Crystal  Space group  Method  Remark  Result
NiBe  Pm3̄m  r²SCAN  -  average frequency weighted by the Ni partial VDOS 222 1/cm; average frequency weighted by the Be partial VDOS 486 1/cm
MnFeTi₂O₆  P1  r2SCAN+U  without LO-TO splitting  highest phonon wavenumber at q = 0 (without LO–TO splitting) 685 1/cm